First-principles data

Compound & Symmetry & System & Functional & Remark & Result \\
\hline
La$_2$Pt$_6$Pd$_2$P & Cm & point defect V$_\text{Pt}^{×}$ (8-fold site), relative to the pure elements, supercell of 33 atoms & r²SCAN & - & ΔE$_f$ 2.06 eV \\
β-cristobalite silicon dioxide & I-42d & point defect Ir$_\text{Si}$, 25% Ir doping & HSE06 & - & cell parameter a 4.840 Å; cell parameter along the c axis 8.218 Å; average distance from the impurity site to the 4 nearest atoms 1.890 Å; change in average atomic volume 4.379 % \\
(001) B19 VPt surface & Pmma & 4.7 Å thick film & MEAM (force field) & - & surface energy γ 2.33 J/m2 \\
CuVO$_3$ & Im-3 & - & r²SCAN & doubtful: the average over energy may be far from the value at the Fermi level itself, and can even change the other way & density of states within about 0.4 eV of the Fermi energy 0.505 states/eV per atom \\